Calculated properties

When Mg2Ni3Sn (P-3m1) is calculated with r2SCAN, the cell volume per atom is 14 A^3/atom.